First-principles data

With DFT-r2SCAN, we obtain for AuBaPtZn2 [I4mm, No. 107] an absorption cross section per particle volume (C_abs/V) for a small sphere immersed in water, 400 to 700 nm of 23 μm²/μm³ and an absorption cross section per particle volume (C_abs/V) for a small sphere immersed in water, 700 to 1350 nm of 6.0 μm²/μm³.